Calculated properties

crystal & symmetry & system & functional & remark & result \\
\hline
ZrCuGa & Pnma & (100) surface, 9.7 Å film & DFT (PBEsol) & - & mean density of states in a window of roughly ±0.2 eV centred on EF 0.934 states/eV per atom \\
Zr₂MnCu intermetallic & P4/mmm & - & PBEsol+SOC & - & mean density of states in a window of roughly ±0.2 eV centred on EF 0.914 states/eV per atom \\
Mg₅Bi intermetallic & R32 & (101̄0) face, 6.4 Å film & r²SCAN+D3(BJ)-ATM & doubtful & mean density of states in a window of roughly ±0.2 eV centred on EF 0.356 states/eV per atom \\
monoclinic V₆C₅(110) surface & C2/m & 4.2 Å film & DFT (PBEsol) & - & mean density of states in a window of roughly ±0.2 eV centred on EF 0.905 states/eV per atom \\
platinum nickel fluoride PtNiF₂ & R3̄m & (112̄0) face, 7.0 Å film & r2SCAN meta-GGA & doubtful & mean density of states in a window of roughly ±0.2 eV centred on EF 0.403 states/eV per atom; spin polarisation of the electronic states near the Fermi level -88.40 % \\
Sc4In2O & I4/mmm & (001) surface, 15.1 Å film & v2-sregTM & - & mean density of states in a window of roughly ±0.2 eV centred on EF 0.542 states/eV per atom \\
InSnBi intermetallic & - & (100) thin film, about 9 Å thick, with Hg for the outermost In & DFT (PBEsol) & - & mean density of states in a window of roughly ±0.2 eV centred on EF 0.460 states/eV per atom \\
CrAl intermetallic & - & (110) thin film, about 11 Å thick, with Ga for the outermost Al & r2SCAN meta-GGA & doubtful & mean density of states in a window of roughly ±0.2 eV centred on EF 0.543 states/eV per atom; spin polarisation of the electronic states near the Fermi level 7.91 %; highest spin moment of any atom 3.392 Bohr magnetons \\
RhCo₂Ni intermetallic & P3m1 & (112̄0) face, 7.7 Å film & HSE06 hybrid DFT & - & mean density of states in a window of roughly ±0.2 eV centred on EF 0.217 states/eV per atom; spin polarisation of the electronic states near the Fermi level 28.26 %; highest spin moment of any atom 2.220 Bohr magnetons \\
Au₅CuSn₆ intermetallic & P3̄1m & (101̄0) face, 6.4 Å film & r2SCAN meta-GGA & - & mean density of states in a window of roughly ±0.2 eV centred on EF 0.545 states/eV per atom \\
PtCuZn3 & C2/c & (001) surface, 4.3 Å film & HSE06 hybrid DFT & doubtful & mean density of states in a window of roughly ±0.2 eV centred on EF 0.300 states/eV per atom \\
calcium tantalum nitride CaTaN₂ & R3̄m & (101̄0) face, 4.5 Å film & r2SCAN meta-GGA & - & mean density of states in a window of roughly ±0.2 eV centred on EF 0.345 states/eV per atom \\
V₅Mo intermetallic & C2/m & (010) face, 8.5 Å film & HSE06 hybrid DFT & - & mean density of states in a window of roughly ±0.2 eV centred on EF 0.868 states/eV per atom \\
MgRuIrSn intermetallic & F4̄3m & (110) face, 6.7 Å film & r2SCAN meta-GGA & - & mean density of states in a window of roughly ±0.2 eV centred on EF 0.635 states/eV per atom \\
TaPd₃ intermetallic & Pmmn & (100) face, 6.8 Å film & DFT (PBEsol) & - & mean density of states in a window of roughly ±0.2 eV centred on EF 0.467 states/eV per atom \\
indium bismuth telluride In₂BiTe & Cmcm & - & HSE06 hybrid DFT & - & mean density of states in a window of roughly ±0.2 eV centred on EF 0.263 states/eV per atom \\